First-principles data

r2SCAN meta-GGA gives a (100)-oriented NbO4Ti surface (space group Cmmm, orthorhombic) (6.7-Å-thick slab) (remark: doubtful: the average over energy may be far from the value at the Fermi level itself, and can even change the other way) a D(E) averaged from about 0.2 eV below to about 0.2 eV above EF of 0.434 states/eV per atom.
vdW-DF predicts that a sheet of VSe2 (space group P-3m1) (3 layers) has a D(E) averaged from about 0.2 eV below to about 0.2 eV above EF of 0.982 states/eV per atom.
DFT (PBE) predicts that a (0001)-oriented CrSi2-type Ge2Nb surface (6.8-Å-thick slab) has a D(E) averaged from about 0.2 eV below to about 0.2 eV above EF of 1.011 states/eV per atom.
DFT (PBE) predicts that BiCuOTe (space group P4/nmm, tetragonal) (remark: doubtful) has a D(E) averaged from about 0.2 eV below to about 0.2 eV above EF of 0.093 states/eV per atom.
optB86b-vdW gives a slab model of the (010) surface of CoFe (~8 Å thick ({110} of the parent cubic lattice), outermost Fe replaced by Ru) a D(E) averaged from about 0.2 eV below to about 0.2 eV above EF of 1.361 states/eV per atom, a spin polarization P close to the Fermi level of -35.67 % and a maximum spin magnetic moment on a single atom of 2.532 μ_B.
DFT (PBE) predicts that a (11-20)-oriented As2Mn2Sr surface (space group P-3m1, trigonal) (5.9-Å-thick slab) (remark: not the ground state) has a D(E) averaged from about 0.2 eV below to about 0.2 eV above EF of 0.587 states/eV per atom, a spin polarization P close to the Fermi level of 31.78 % and a maximum spin magnetic moment on a single atom of 3.180 μ_B.
DFT-LDA gives a (010)-oriented AuNiSn8 surface (space group C222, orthorhombic) (22.8-Å-thick slab) (remark: doubtful) a D(E) averaged from about 0.2 eV below to about 0.2 eV above EF of 0.448 states/eV per atom.
DFT (PBE) predicts that NiAs-type FeTe has a D(E) averaged from about 0.2 eV below to about 0.2 eV above EF of 1.009 states/eV per atom, a spin polarization P close to the Fermi level of -34.83 % and a maximum spin magnetic moment on a single atom of 1.950 μ_B. As measured, FeTe (P4/nmm) has an ordered moment of 2 μB (for Fe, approximate value, slight excess Fe, neutron diffraction).
PW91 gives a (010)-oriented CoPtSi2 surface (space group Pmc2_1, orthorhombic) (11.8-Å-thick slab) a D(E) averaged from about 0.2 eV below to about 0.2 eV above EF of 0.310 states/eV per atom.
revPBE gives a (11-20)-oriented MoRu surface (space group P-6m2, hexagonal) (6.8-Å-thick slab) a D(E) averaged from about 0.2 eV below to about 0.2 eV above EF of 1.150 states/eV per atom.
r2SCAN meta-GGA gives a (101)-oriented CoNb4Si surface (space group P4/mcc, tetragonal) (7.7-Å-thick slab) a D(E) averaged from about 0.2 eV below to about 0.2 eV above EF of 0.964 states/eV per atom.
DFT (PBEsol) predicts that the (100) surface of VRh2Sn (space group I4/mmm) (6.0 Å film) has a D(E) averaged from about 0.2 eV below to about 0.2 eV above EF of 1.145 states/eV per atom, a spin polarization P close to the Fermi level of 35.61 % and a maximum spin magnetic moment on a single atom of 1.968 μ_B.